When an O atom (neighbours Zn at 1.97 Å (which has 3 O), Zn at 1.99 Å (4 O), Zn at 2.00 Å (4 O), In at 2.34 Å (5 O); 2.97 Å from the defect) at an O vacancy (charge +1; the missing O was bonded to 1 In and 2 Zn; nearest metals Zn at 1.7 Å, Zn at 1.9 Å, In at 2.1 Å, Zn at 3.4 Å and Zn at 3.5 Å) in a-InZnO (In:Zn = 1:1) is calculated with HSE06 on r2SCAN geometries (remark: not checked against measurements; a learned potential made the glass; this form is never the stable one in HSE06), the isotropic ¹⁷O hyperfine coupling is -13.5 MHz, the principal ¹⁷O hyperfine value (smallest in size) is -5.9 MHz, the principal ¹⁷O hyperfine value (middle in size) is -6.0 MHz and the principal ¹⁷O hyperfine value (largest in size) is -28.7 MHz. When an O atom (neighbours Ga at 1.96 Å (which has 5 O), In at 2.08 Å (4 O), Zn at 2.24 Å (5 O), In at 2.26 Å (6 O); 3.51 Å from the defect) at an O vacancy (charge +1; the missing O was bonded to 2 In and 1 Ga; nearest metals In at 2.0 Å, In at 2.1 Å, Ga at 2.3 Å, Ga at 3.5 Å and In at 3.8 Å) in amorphous InGaZnO4 (cooled at 270 K/ps) is calculated with LAK on r2SCAN geometries (remark: not checked against measurements; a learned potential made the glass; this form is never the stable one in HSE06), the isotropic ¹⁷O hyperfine coupling is -54.6 MHz, the principal ¹⁷O hyperfine value (smallest in size) is -38.6 MHz, the principal ¹⁷O hyperfine value (middle in size) is -39.1 MHz and the principal ¹⁷O hyperfine value (largest in size) is -86.2 MHz. When an O atom (neighbours Ga at 1.85 Å (which has 4 O), Ga at 1.88 Å (5 O), In at 2.18 Å (5 O); 2.32 Å from the defect) at interstitial H (charge 0; as H on metal; nearest metals In at 2.2 Å, Ga at 2.7 Å, Ga at 2.9 Å, Zn at 3.0 Å and Zn at 3.0 Å) in amorphous InGaZnO_x (In/Ga/Zn molar ratio 1/3/2) is calculated with DFT (r2SCAN) (remark: a learned potential made the glass; this form is never the stable one in HSE06), the isotropic ¹⁷O hyperfine coupling is -27.6 MHz, the principal ¹⁷O hyperfine value (smallest in size) is -13.6 MHz, the principal ¹⁷O hyperfine value (middle in size) is -14.1 MHz and the principal ¹⁷O hyperfine value (largest in size) is -55.3 MHz. When an O atom (neighbours Ga at 1.83 Å (which has 3 O), Zn at 1.94 Å (4 O), Zn at 1.99 Å (4 O), In at 2.53 Å (5 O); 2.96 Å from the defect) at an O vacancy (charge +1; the missing O was bonded to 1 Ga and 2 Zn; nearest metals Ga at 1.7 Å, Zn at 1.9 Å, Zn at 2.8 Å, Ga at 3.3 Å and Zn at 3.4 Å) in amorphous InGaZnO_x (In/Ga/Zn molar ratio 1/1/4) is calculated with DFT (r2SCAN) (remark: not checked against measurements; a learned potential made the glass; this form is never the stable one in HSE06), the isotropic ¹⁷O hyperfine coupling is -26.8 MHz, the principal ¹⁷O hyperfine value (smallest in size) is -14.8 MHz, the principal ¹⁷O hyperfine value (middle in size) is -15.0 MHz and the principal ¹⁷O hyperfine value (largest in size) is -50.6 MHz.